Computed values

trigonal Se4SnW (P3m1, no. 156) by rVV10 -> average volume per atom 25 A^3/atom
monoclinic As2O8Zn3 (C2/c, no. 15) by GGA-PBE -> direction-averaged hole mass mh (harmonic mean) 4.897 m0
MoS2, isolated sheet, +1.6% biaxial strain in its plane by GFN1-xTB (tight binding) -> computed E_gap 1.0 eV
Li4ZrS3O (Cmc21) by RPBE -> electron effective mass m* 1.91 m0